DFT results

We ran HSE06 on r2SCAN geometries on an O atom (of a hydroxyl; neighbours Zn at 1.96 Å (which has 4 O), In at 2.17 Å (6 O); H at 0.983 Å; 0.98 Å from the defect) at interstitial H (charge +1; as a hydroxyl; nearest metals Zn at 2.3 Å, Ga at 2.4 Å, In at 2.5 Å, In at 2.8 Å and Zn at 3.0 Å) in amorphous InGaZnO4 (cooled at 3 K/ps) (remark: such values missed their lab check; a learned potential made the glass; includes a lasting rearrangement of the glass) and found that its C_Q (e²qQ/h) of ¹⁷O is -5.03 MHz and its asymmetry parameter η of the electric field gradient tensor is 0.54.